Computed values

The (10-10) surface of Zr5InBi3 in P63/mcm was studied in r2SCAN meta-GGA, where its WF equals 4.07 eV.